crystal	system	theory	remark	result
surface step CpAlCl2(a) → AlCl2(a) + Cp(a) on a RuAl(110) slab terminated by both Al and Ru	-	rev-vdW-DF2	this method puts whole depositions too far uphill; an adsorbate's ring lies on the surface, and has nearly left its metal	surface reaction energy ΔE, each adsorbate in its own cell 0.15 eV
Hf(CH3O)(CH3)(ads) → Hf(CH3)(ads) + CH3O(ads) on HfSi(210) (Si termination, cell axes b < c < a)	-	rev-vdW-DF2	this method puts whole depositions too far uphill	surface reaction energy ΔE, each adsorbate in its own cell 1.01 eV
organosilicate glass (SiCOH) with CH2 as a quarter of its bridges (modelled as Si32C16O48H32)	reaction Si-O + CH3OH → Si-OCH3 + H-O of one molecule with one Si-O bond, mean over 3 typical bonds	PBE0-D3(BJ) on r2SCAN+rVV10 geometries	the same calculation in r2SCAN+rVV10 missed its lab check on reaction energies; the glass is a bond-switching model	energy of the product minus that of the free molecule plus the empty glass 1.18 eV
surface reaction ZrF4* → ZrF3* + F* over ZrSi2(021), Si-terminated, axes c < a < b	-	RPBE//rev-vdW-DF2	this method puts whole depositions too far uphill	surface reaction energy ΔE, each adsorbate in its own cell -0.32 eV
SiN:H (Si-rich, amorphous, H content 13 at.%, model Si52N56H16)	reaction Si-H + HCl → Si-Cl + H2 of one molecule with one Si-H bond, single representative site, d(Si–H) = 1.48 Å, attacked Si coordination: 1 H + 3 N, leaving H coordination: 1 Si	PBE0-D3(BJ) on r2SCAN+rVV10 geometries	the same calculation in r2SCAN+rVV10 missed its lab check on reaction energies; the glass is a bond-switching model	reaction energy (relative to the gas-phase molecule and pristine glass, by-product in the gas phase, negative if exothermic) -0.81 eV
HCOOH(ads) → COOH(ads) + H(ads) on chd-precovered (1.9 nm⁻²) Ru(0001)	1.59 nm² cell, chd: 1,3-cyclohexadiene	rev-vdW-DF2	not checked against measurements	surface reaction energy ΔE, each adsorbate in its own cell -0.75 eV
the reaction CH2CHCH(CH2)O* → CH2CHCHCH2* + O* on Ir(100)	-	optB88-vdW//rev-vdW-DF2	not checked against measurements	surface reaction energy ΔE, each adsorbate in its own cell -0.60 eV
step Al(C2H5)Cl* → AlCl* + C2H5* on the (001) surface of η2-CuAl (b < c < a) with Al/Cu termination	-	RPBE//rev-vdW-DF2	this method puts whole depositions too far uphill	surface reaction energy ΔE, each adsorbate in its own cell 0.15 eV